DFT results

- adsorbed H₂S on clean IrO₂(110), molecularly adsorbed at 0.83 per nm²: RPBE (remark: the thin slab distorts; at best metastable, as a reacted form is lower in r2SCAN+rVV10) shortest adsorbate–surface S–Ir distance 2.35 Å
- MeSH adsorbed on bare Ir(111), molecularly adsorbed at 0.98 per nm²: rev-vdW-DF2 shortest adsorbate–surface S–Ir distance 2.33 Å